{"compound": "HfZr2Ni3Al3", "space_group": "#38", "method": "DFT (LDA)", "remark": "doubtful: it includes the strain energy of another functional's geometry", "enthalpy of mixing ΔH_mix from the P-62m end members ZrNiAl and HfNiAl [meV per atom]": 0.269}